DFT results

According to MACE-MPA-0 (machine-learned potential), ordered ZnS0.6Se0.4 (#71) has a formation energy per atom of -0.46 eV atom⁻¹.
According to hybrid DFT (HSE06), Ba3O2 (#109) (remark: doubtful: it includes the strain energy of another functional's geometry) has a formation energy per atom of -2.07 eV atom⁻¹.